- (La, Sc) co-substituted perovskite SrTiO<sub>3</sub> (1 La on Sr sites and 1 Sc on Ti sites per 8 formula units), single quasirandom atomic arrangement, relaxed to σ<sub>ij</sub> = 0: r²SCAN+rVV10 (remark: not checked against measurements) energy relative to 0.875 perovskite SrTiO3 + 0.125 perovskite LaScO3 25.8 meV per formula unit